DFT-r2SCAN gives a nearest-neighbor H_i–V_Ga pair in monoclinic IGZO (P2/m) (Ga and Zn ordered in rows, charge -2, Cs symmetry, local vibrational mode: the 2nd highest of 3, a bend or wag of H across its bond to O) a harmonic frequency of 946 cm-1 and a harmonic wavenumber after ¹⁶O → ¹⁸O isotopic substitution of one oxygen atom 0.98 Å from the defect's hydrogen of 944 cm-1.